Crystal; Space group; Functional; Bulk modulus [GPa]
Ba₃Mn₂S₆; I4/mmm; PET-OMat-S (machine-learned potential); 48
LaCd2; Fd-3m; DFT (PBEsol); 59
Zn₂OCl₂; P3̄m1; PBEsol+D3; 49
K₃LuBr₆; R3; DFT (PBEsol); 14
Zr₂Fe₂Al; Immm; HSE12; 160
Zn₅Al₂S₈; I4̄m2; PET-OMat-S (machine-learned potential); 57
Ba₃SrN₄Cl₂; P1; DFT (PBEsol); 45
BaYSe₂F; P4/mmm; PET-MAD-S 1.6+D3(BJ) (machine-learned potential); 59
Ta₂VFe₃; R3̄m; PET-OMat-S (machine-learned potential); 183
Hf₄ZrS₉Te; P3m1; rVV10; 38
Mg3Zn2Se2Te3; Imm2; SevenNet-0 (machine-learned potential); 42
BaNiRhP₂; I4̄m2; DFT (PBEsol); 85
Ca₄Po₃Te; Pm3̄m; DFT (PBEsol); 37
Ga₄PAsSb₂; P4̄m2; DFT (PBEsol); 60
Au2Cu2Sn; I4mm; MACE-MPA-0 (machine-learned potential); 100
Hf₂TiS₄Se₂; P3m1; SevenNet-l3i5+D3(BJ) (machine-learned potential); 43